Calculated properties

TeSe (C2), (100) surface, 22.0 Å film
functional: PBE
surface energy γ: 0.3 J m-2

MoPt$_{2}$ (Immm), (001)-oriented surface, thickness t = 8.3 Å
functional: r²SCAN+rVV10
remark: doubtful: it includes the strain energy of another functional's geometry
surface energy γ: 2.8 J m-2

InTe (I4/mcm), (101)-oriented surface, thickness t = 10.7 Å
functional: LDA
remark: doubtful: it includes the strain energy of another functional's geometry
surface energy γ: 0.5 J m-2

CoPd (R-3m), (11-20) surface, 4.0 Å film
functional: MEAM (force field)
surface energy γ: 2.0 J m-2

ThCr2Si2-type BaPd$_{2}$As$_{2}$, (100)-oriented surface, thickness t = 9.0 Å
functional: r2SCAN
remark: doubtful: it includes the strain energy of another functional's geometry
surface energy γ: 0.7 J m-2

MgFe$_{2}$O$_{3}$ (I4/mmm), (001)-oriented surface, thickness t = 12.9 Å
functional: PBEsol
surface energy γ: 1.0 J m-2

BAlAsSb (R3m), (11$\bar{2}$0)-oriented surface, thickness t = 7.7 Å
functional: RPBE
remark: doubtful: it includes the strain energy of another functional's geometry
surface energy γ: 0.6 J m-2

cubic Na$_{3}$Bi, (110)-oriented surface, thickness t = 8.1 Å
functional: r2SCAN
surface energy γ: 0.4 J m-2